Sn3Ge12Si in R3m, (0001)-plane biaxial strain: +1.6%, cell clamped out of plane by SevenNet-l3i5 (machine-learned potential) => elastic strain energy 4.893 meV atom⁻¹, average in-plane stress (σ_xx + σ_yy)/2 (tensile > 0) 1.846 GPa
SnGe2SiSe8 in P-4, +1% (100) biaxial strain by MACE-MPA-0 (machine-learned potential) => elastic strain energy 0.742 meV atom⁻¹, average in-plane stress (σ_xx + σ_yy)/2 (tensile > 0) 0.395 GPa
NbCr3Al2C2 in P3m1, -2% (0001) biaxial strain by DFT-HSE06 => elastic strain energy 12.42 meV atom⁻¹, average in-plane stress (σ_xx + σ_yy)/2 (tensile > 0) -8.607 GPa
SiSn in P-3m1, ε_[11-20] = -1%, uniaxial by CHGNet 0.3.0 (machine-learned potential) => elastic strain energy 0.424 meV atom⁻¹, uniaxial stress (+ tensile, − compressive) -0.519 GPa
elemental silver in Fm-3m, +1.5% (111) biaxial strain by LAK (remark: doubtful: the k-mesh, or the interpolation on it, may be too coarse) => elastic strain energy 4.579 meV atom⁻¹, average in-plane stress (σ_xx + σ_yy)/2 (tensile > 0) 1.783 GPa
FeCo3Au3 in Cm, ε_[100] = +3%, uniaxial by EAM (force field) => elastic strain energy 1.608 meV atom⁻¹, uniaxial stress (+ tensile, − compressive) 1.390 GPa
SrZnBiF in P4/nmm, +1.5% (001) biaxial strain by r²SCAN+SOC => elastic strain energy 2.583 meV atom⁻¹, average in-plane stress (σ_xx + σ_yy)/2 (tensile > 0) 1.184 GPa
ZrTa2Fe3 in P4/mmm, -1.2% (001) biaxial strain by EAM (force field) => elastic strain energy 1.227 meV atom⁻¹, average in-plane stress (σ_xx + σ_yy)/2 (tensile > 0) -1.086 GPa
Sr2ScTaO6 in P4/mmm, +1.5% uniaxial strain along [001] by DFT-r2SCAN => elastic strain energy 2.322 meV atom⁻¹, uniaxial stress (+ tensile, − compressive) 3.926 GPa
Cd2InSbO6 in R3, ε_[0001] = +1.5%, uniaxial by MACE-MPA-0 (machine-learned potential) => elastic strain energy 1.152 meV atom⁻¹, uniaxial stress (+ tensile, − compressive) 1.903 GPa
D019 WIr3 in P6_3/mmc, -0.8% (11-20) biaxial strain by MACE-MPA-0 (machine-learned potential) => elastic strain energy 4.979 meV atom⁻¹, average in-plane stress (σ_xx + σ_yy)/2 (tensile > 0) -6.888 GPa
NbCu7 in Fm-3m, +1.6% biaxial strain in the (001) plane, other dimensions held by DFT-PBEsol (remark: doubtful: the cells may be in different spin or electronic states, so their differences needn't come from the stated change) => elastic strain energy -0.387 meV atom⁻¹, average in-plane stress (σ_xx + σ_yy)/2 (tensile > 0) 4.593 GPa
InGa7Te3Se5 in P3m1, +3% (0001) biaxial strain by PET-OMat-S+D3(BJ) (machine-learned potential) => elastic strain energy 12.93 meV atom⁻¹, average in-plane stress (σ_xx + σ_yy)/2 (tensile > 0) 2.440 GPa
MoWCo4Ni2 in Cmmm, -1.2% (010) biaxial strain by MACE-MPA-0 (machine-learned potential) => elastic strain energy 5.228 meV atom⁻¹, average in-plane stress (σ_xx + σ_yy)/2 (tensile > 0) -6.198 GPa
LiH3O2 in C2/m, -0.75% (001) biaxial strain by PET-OMat-S+D3(BJ) (machine-learned potential) => elastic strain energy 0.137 meV atom⁻¹, average in-plane stress (σ_xx + σ_yy)/2 (tensile > 0) -0.404 GPa
Cd5OTe4 in I-4m2, -3.6% uniaxial strain along [001] by SevenNet-0+D3(BJ) (machine-learned potential) (remark: doubtful: it relaxed to a cell whose proportions differ from the given one's by over 8%) => elastic strain energy 1.868 meV atom⁻¹, uniaxial stress (+ tensile, − compressive) -0.492 GPa